HISS gives the (001) surface of Li2O (P42/mnm) (18.4 Å film) a calculated direct gap E_g,dir of 5.161 eV.

sX-LDA predicts that monoclinic Ga3AlAs2Sb2(010) surface (Cm) (10.5 Å film) has a calculated direct gap E_g,dir of 0.920 eV.

HSE12s predicts that Mg3S2Se (Immm) has a calculated direct gap E_g,dir of 3.203 eV.

GW (G₀W₀@r2SCAN) gives a 2D sheet of monoclinic CdGeBr4 (C2/m) (1 layer) a calculated direct gap E_g,dir of 5.224 eV.

HSE06 predicts that rock salt lead polonide(001) surface (9.9 Å film) has a calculated direct gap E_g,dir of 0.867 eV.

r2SCAN+rVV10 predicts that orthorhombic YLuS3(110) surface (Cmcm) (3.6 Å film) has a calculated direct gap E_g,dir of 1.239 eV.

HSE06+D3(BJ) gives a 2D sheet of monoclinic TaWReS6 (Cm) (3 layers) a calculated direct gap E_g,dir of 1.794 eV.

PBEsol+D3(BJ) predicts that monoclinic LuBiO4(010) surface (C2/c) (16.4 Å film) has a calculated direct gap E_g,dir of 0.940 eV.

r2SCAN gives monoclinic LaPbO2Cl(010) surface (P21/m) (8.2 Å film) a calculated direct gap E_g,dir of 3.484 eV.

HSE06 predicts that 2H-silver aluminum oxide has a calculated direct gap E_g,dir of 4.180 eV.

r2SCAN gives trigonal Pb2SnS2Te (P-3m1) a calculated direct gap E_g,dir of 0.439 eV.

PBEsol+D3 gives a 2D sheet of monoclinic barium pyroselenite (C2/c) (2 layers) a calculated direct gap E_g,dir of 3.312 eV.

HSE06 predicts that trigonal RbKAg2Te2(11-20) surface (P-3m1) (7.1 Å film) has a calculated direct gap E_g,dir of 2.254 eV.

HSEsol gives orthorhombic Cs2CaClI3(010) surface (Immm) (15.1 Å film) a calculated direct gap E_g,dir of 4.585 eV.

N12-SX predicts that Rb4SeTe (R-3m) has a calculated direct gap E_g,dir of 2.624 eV.

HSE06 predicts that rhombohedral InGa4AsSb4(11-20) surface (R3m) (8.6 Å film) has a calculated direct gap E_g,dir of 1.410 eV.